Calculated properties

| formula | space group | functional | unscreened plasma frequency [eV] | RMS Fermi velocity [×10⁵ m/s] | ρ0λ product [×10⁻¹⁶ Ω m²] | ħω_p,min [eV] | maximum plasma energy ħω_p [eV] | resistivity scaling figure of merit ρλ for the best axis [×10⁻¹⁶ Ω m²] |
|---|---|---|---|---|---|---|---|---|
| Rh3In2Sn2 | R-3m | r²SCAN | 3.91 | 6.62 | 23.1 | 2.86 | 4.34 | 19.3 |